First-principles data

[r²SCAN on HSE06 geometries] MgO (space group Fm-3m), B on Mg's site next to Li on Mg's site, charge -1, spin 1/2, about Cs symmetry, nucleus: Mg with 6 O at 2.04 to 2.14 Å and 1 B at 2.51 Å, 2.51 Å from the atom with the most spin, mean of 2 alike (remark: the isotropic part lacks core polarization): isotropic HFCC of magnesium-25 = -3.98 MHz, ²⁵Mg axial hyperfine parameter b (A∥ = a + 2b) = -0.13 MHz